DFT results

At the DFT-r2SCAN level, La3B2N4(100) surface (Immm) shows an E_surf of 1.23 J/m2.
According to DFT-r2SCAN, the (201) surface of Th3Si2 (P4/mbm) has an E_surf of 1.31 J/m2.
At the DFT-r2SCAN level, CaSb2Te4(0001) surface (R-3m) shows an E_surf of 0.04 J/m2.
According to DFT-r2SCAN, the (11-1) surface of Ca2Si2Sb3P (C2) has an E_surf of 0.52 J/m2.
At the r²SCAN+rVV10 level, the (40-3) surface of Ta12WO33 (C2) (remark: may be polar) shows an E_surf of 1.52 J/m2.
At the DFT-r2SCAN level, Hf6C(11-23) surface (R-3) shows an E_surf of 2.13 J/m2.
At the r²SCAN+rVV10 level, SrRh2Sb2(100) surface (P4/nmm) shows an E_surf of 0.95 J/m2.
According to DFT-r2SCAN, PdSi64(100) surface (P-43m) (remark: may be polar) has an E_surf of 1.53 J/m2.
According to DFT-r2SCAN, the (0001) surface of BaGa2O4 (P63) has an E_surf of 1.02 J/m2.
At the r²SCAN+rVV10 level, ordered chalcopyrite ZnSnP2(001) surface shows an E_surf of 1.00 J/m2.
At the DFT-r2SCAN level, Nd2Rh2Pd4B(113) surface (P4/mmm) shows an E_surf of 1.72 J/m2.
According to DFT-r2SCAN, the (131) surface of HoNiCu4 (Cmmm) (no spin) has an E_surf of 1.66 J/m2.
According to DFT-r2SCAN, La6Rh3Pd(20-1) surface (P2_1/m) has an E_surf of 0.66 J/m2.
At the r²SCAN+U level, Sr4SnN4(011) surface (P-1) shows an E_surf of 0.86 J/m2.
According to DFT-r2SCAN, FePd8(411) surface (I4/mmm) has an E_surf of 1.73 J/m2.
At the DFT-r2SCAN level, AlTa4Te8(311) surface (F-43m) shows an E_surf of 0.38 J/m2.
According to DFT-r2SCAN, Cu2GeTeS2(010) surface (Imm2) has an E_surf of 0.40 J/m2.
According to DFT-r2SCAN, Ni7PdSi8(001) surface (P-1) (nonmagnetic calculation) has an E_surf of 1.82 J/m2.
At the DFT-r2SCAN level, Lu2Co12P7(10-11) surface (P-6) shows an E_surf of 2.19 J/m2.
According to r²SCAN+rVV10, the (310) surface of Pd3Pb2Sb (Cmc21) has an E_surf of 0.95 J/m2.
According to r²SCAN+rVV10, TeSe2(0001) surface (P-3m1) has an E_surf of 0.18 J/m2.
According to DFT-r2SCAN, HfNbAs(101) surface (Pnma) has an E_surf of 1.96 J/m2.
At the DFT-r2SCAN level, the (123) surface of kesterite Cu2ZnGeS4 (I-4) (remark: may be polar) shows an E_surf of 0.61 J/m2.
According to DFT-r2SCAN, BiPd2O4(10-1) surface (P-1) has an E_surf of 1.10 J/m2.